DFT results

* FePt4PdSb [P4/mmm]: PBEsol heat of formation -0.23 eV per atom
* Zr4TaN4 [I4/m], +2% biaxial strain in the (001) plane: BEEF-vdW near-Fermi-level density of states (DOS, window half-width ≈ 0.2 eV) 0.368 states/eV per atom, strain energy per atom 16.51 meV/atom, avg. in-plane stress (+ = tension) 9.747 GPa
* SrPd3B [Imma]: vdW-DF2 near-Fermi-level density of states (DOS, window half-width ≈ 0.2 eV) 0.306 states/eV per atom
* Fe2CoPt3 [Cmmm]: EAM (force field) Voigt–Reuss–Hill shear modulus 59.58 GPa, Hill Young's modulus EH 163.9 GPa, ν (Hill average) 0.376, polycrystalline longitudinal elastic wave velocity vl 4.286 km/s, transverse acoustic velocity vT in polycrystalline form 1.913 km/s, Debye temperature (elastic) 274.3 K